Simulation summary

Pt2Ni2GeSi3 in Pm; r2SCAN; formation energy: -0.53 eV per atom
Cs2WO3 in #190; PBEsol; formation energy: -1.81 eV per atom
YMnNiP2 in I-4m2; HSE06 (remark: doubtful: it includes the strain energy of another functional's geometry); formation energy: -0.70 eV per atom
Zr3O5 in #15; HSE06 (remark: doubtful: it includes the strain energy of another functional's geometry); formation energy: -3.23 eV per atom